Simulation summary

## thermal atomic layer deposition of Rh on Rh(111) using [RhCl(PF₃)₂]2, O₃ and H₂, pulsed in that order, doses: 10 Pa for 2 s then 100 Pa for 10 s then 100 Pa for 10 s, with 5 s purges
a mean-field microkinetic model on rev-vdW-DF2 (worse than guessing on published processes) results
remark: this model missed its lab check; by-products leave only because the model's crowding weakens their binding; self-limited growth; the cycles swing, perhaps falsely, and their mean is taken
net Rh GPC at 100 °C: 2.4 atoms/nm²

## thermal ALD of RhSi on Si-terminated MnP-type RhSi(011) (axes b < a < c) from Rh(acac)(CO)2, then SiH3N(CH3)2, doses: 10 Pa for 2 s then 100 Pa for 10 s, with 5 s purges, acac: acetylacetonate
a mean-field microkinetic model on rev-vdW-DF2 (worse than guessing on published processes) results
remark: this model missed its lab check; growth from the precursor alone may be false; the precursor already loosens a ligand as it lands; the model has no sink for the precursor's carbon, so any that stays limits growth; saturation is unsure, as dense layers rebuild the surface; no growth of RhSi, with solid C favoured; that may be false, as this functional puts deposition too far uphill; not yet steady
net Rh GPC at 200 °C: 0.00 atoms/nm²
net Si GPC at 200 °C: 0.00 atoms/nm²